Calculated properties

the SrS(100)/InAs(100) interface was studied in r2SCAN+rVV10 with HSE06 band edges, where its valence offset (film less substrate) equals -1.84 eV and its conduction offset (film less substrate) equals 1.29 eV.
Within r2SCAN+rVV10 with HSE06 band edges, the Ag2SiS3(001)/NaF(100) interface is found to have a valence offset (film less substrate) of 2.88 eV and a conduction offset (film less substrate) of -3.45 eV.
Within r2SCAN+rVV10 with HSE06 band edges, the NiWO4(010)/MgWO4(010) interface is found to have a valence offset (film less substrate) of 0.866 eV and a conduction offset (film less substrate) of -0.0609 eV.
the LiCl(100)/4H SiC(11-20) interface was studied in r2SCAN+rVV10 with HSE06 band edges, where its valence offset (film less substrate) equals -3.32 eV and its conduction offset (film less substrate) equals 1.43 eV.